crystal & symmetry & method & result \\
\hline
ordered Cs0.2Na0.8H & C2/m, #12 & PET-MAD-S 1.6 (machine-learned potential) & isotropic shear modulus μ (Hill approximation) 12.90 GPa; Young's modulus (Voigt–Reuss–Hill average) 29.51 GPa; ω_max(Γ) of the simulation cell 960.2 cm^-1; ν_VRH 0.144; polycrystalline longitudinal sound velocity 3.820 km s⁻¹; transverse wave speed c_T in a polycrystalline solid 2.463 km s⁻¹ \\
HfZr4Ag & P4/mmm, #123 & PET-OMAD-S (machine-learned potential) & isotropic shear modulus μ (Hill approximation) 21.69 GPa; Young's modulus (Voigt–Reuss–Hill average) 60.41 GPa; elastic constant C11 126.3 GPa; elastic constant C12 60.52 GPa; elastic constant C13 92.53 GPa; elastic constant C33 101.7 GPa \\
CaYB2O6 & R-3, #148 & HISS & isotropic shear modulus μ (Hill approximation) 41.85 GPa; Young's modulus (Voigt–Reuss–Hill average) 110.5 GPa; elastic constant C11 191.0 GPa; elastic constant C12 85.00 GPa; elastic constant C13 73.60 GPa; elastic constant C33 114.8 GPa \\
BaScAl & I4/mmm & GGA-PBEsol & isotropic shear modulus μ (Hill approximation) 18.41 GPa; Young's modulus (Voigt–Reuss–Hill average) 46.03 GPa; elastic constant C11 64.00 GPa; elastic constant C12 10.28 GPa; elastic constant C13 18.77 GPa; elastic constant C33 52.71 GPa \\